DFT results

ωB97M-V/SMD//B3LYP-D4 run on the first intermediate in the aqueous cleavage of the Ga-P bond of GaCl2(H2O)-PH2 (a cluster model of GaP) by HBr, 3 further explicit waters, etchant at 1 mol/L, its parts already together, a path on which the metal first binds the new group; at this point: with the bond whole and no new group other than water on the metal finished: Wiberg bond order (WBO) of the gallium–phosphorus bond to the leaving group = 0.59